DFT results

* amorphous (SiO₂)₀.₇(CaO)₀.₃: r2SCAN+rVV10 (remark: a learned potential made the glass) density 2.56 g/cm³
* amorphous (Al₂O₃)₀.₂₂(SiO₂)₀.₄₃₉(MgO)₀.₃₄₁: a learned potential density 2.646 g/cm³, total atomic number density 78.949 atoms/nm³, average cation coordination 4.310
* amorphous Co58B24Si18: r2SCAN (remark: a learned potential made the glass) density 7.28 g/cm³
* amorphous (Na₂O)₀.₂₅₄(SiO₂)₀.₅₀₇(Al₂O₃)₀.₂₃₉: r2SCAN+rVV10 (remark: a learned potential made the glass) density 2.48 g/cm³
* amorphous Ge₆Sb₆Te₈₈: r2SCAN+rVV10 (remark: a learned potential made the glass) density 5.74 g/cm³
* amorphous Si₂₀As₁₃Se₆₇: r2SCAN+rVV10 (remark: a learned potential made the glass) density 3.672 g/cm³, Young's modulus of elasticity 12.015 GPa, mean coordination number ⟨r⟩ 2.530, bond length averaged over all bonds 2.337 Å, formation energy relative to the pure elements -0.260 eV/atom
* amorphous (TiO₂)₀.₈₉(Nb₂O₅)₀.₀₄₇(PbO)₀.₀₆₃: r2SCAN+rVV10 (remark: a learned potential made the glass) density 4.37 g/cm³
* amorphous (PbO)₀.₄₆(WO₃)₀.₄(TeO₂)₀.₁₄: r2SCAN+rVV10 (remark: a learned potential made the glass; the cells have voids) density 7.14 g/cm³